Calculated properties

1. Ru2RhNiAl4 (Pmm2, No. 25), uniaxial strain ε = -1% along [100]: hybrid DFT (HSE06) volume 12.7 Å³ per atom
2. Cd4ZnS3Se2 (Imm2, No. 44): DFT-LDA hole mass (harmonic mean over directions) 0.549 m_e
3. AgCo4Sn (F-43m, No. 216): TM net moment 1.08 μB per atom
4. GaAl3As4 (P-43m, No. 215): evGW0@PBEsol calculated band gap 1.94 eV [experimental value: Ga0.25Al0.75As (alloy, F-43m): band gap 2.0 eV (300 K, indirect, Schottky barrier photoresponse)]
5. hydrogen chloride (Cmc2_1, No. 36), pressure: 1 GPa: DD-r2SCANH calculated smallest direct gap 9.726 eV
6. SiGe7 (P-4m2, No. 115): DFT (PBEsol) lowest optical phonon at the zone centre (negative if imaginary) 67.09 cm⁻¹
7. NaBa2AgBr6 (R3, No. 146): DD-r2SCANH calculated band gap 5.94 eV
8. Pb3ZnS3Te (R3m, No. 160): BLYP (remark: doubtful: it relaxed to a cell whose proportions differ from the given one's by over 8%) elastic constant C33 10.83 GPa, elastic constant C44 7.97 GPa, Poisson's ratio (Hill average) 0.355, longitudinal speed of sound in a polycrystal 2.111 km/s, transverse speed of sound in a polycrystal 1.000 km/s, elastic Debye temperature 103.2 K
9. Ba2Mg (I4/mmm, No. 139): DFT (PBEsol) resistivity at 300 K 53.0 μΩ cm
10. SrCdH2O2F2 (Pm, No. 6): DFT (r2SCAN) density 4.358 g/cm³, mean distance to the nearest neighbour 1.521 Å, lattice constant a 4.976 Å, lattice constant b 3.658 Å, lattice constant c 5.695 Å, β of the conventional cell 90.86 °
11. K4Rb2Au4BrCl (I-4m2, No. 119): DFT (PBEsol) (remark: doubtful) mean electronic relative permittivity 5.163, long-wavelength refractive index (mean over directions) 2.272
12. Mg2AuAg (I-4m2, No. 119): OFR2 calculated band gap 0.00 eV
13. AuMgCu2 (P4/mmm, No. 123), constrained to the AuAgCu2 lattice: vdW-DF-cx density of states within about 0.2 eV of the Fermi level 0.319 states/eV per atom, mean Fermi velocity 9.456 10⁵ m/s
14. GeSi5C2 (Pmm2): PET-MAD-S 1.6 (machine-learned potential) energy of formation 0.19 eV per atom
15. delafossite YCuO2 (R-3m), +1% uniaxial strain along [11-20]: r2SCAN+D3(BJ) lowest optical phonon at the zone centre (negative if imaginary) 126.1 cm⁻¹, mean electronic relative permittivity 4.645, long-wavelength refractive index (mean over directions) 2.155
16. Cd4MgSe5 (R-3m, No. 166): hybrid DFT (HSE06) density 6.412 g/cm³, mean distance to the nearest neighbour 2.815 Å, lattice constant a 3.992 Å, lattice constant c 48.91 Å, mean distance from the Cd site to its 6 nearest neighbours 2.837 Å
17. MAX-phase Hf2AlC, constrained to the Hf2GaC lattice: DFT-LDA density of states within about 0.2 eV of the Fermi level 0.305 states/eV per atom
18. BaSrZrS4 (P2_1/m, No. 11): DFT (PBEsol) mean electron mass 0.65 electron masses
19. MoSi2-type Au2Al (I4/mmm): hybrid DFT (HSE06) volume 16.4 Å³ per atom
20. GaAl2AsBi2 (P3m1, No. 156), constrained to the GaAl2AsSb2 lattice: DFT (PBEsol) calculated band gap 0.00 eV
21. MoSi4C5 (P3m1, No. 156): DFT-LDA density of states within about 0.2 eV of the Fermi level 0.161 states/eV per atom
22. Ba2NiSbO6 (Fm-3m, No. 225): SCAN density of states within about 0.2 eV of the Fermi level 0.163 states/eV per atom
23. ReMoSSe3 (P3m1, No. 156): rVV10 elastic constant C33 59.13 GPa, elastic constant C44 15.60 GPa, Poisson's ratio (Hill average) 0.254
24. Mn2Sn (P4/nmm): DFT (PBEsol) (remark: doubtful) calculated band gap 0.00 eV